{"compound": "fourth intermediate in the aqueous cleavage of the Ti-O bond of Ti(OH)3-OTi(OH)3 (a cluster model of TiO2) by two HF", "system": "3 further explicit waters, etchant at 1 mol/L, its parts already together, a path on which the metal first binds the new group; at this point: with the bond whole and a new group other than water on the metal", "method": "B3LYP-D4/C-PCM", "titanium–oxygen separation along the bond to the leaving group [Å]": 2.040}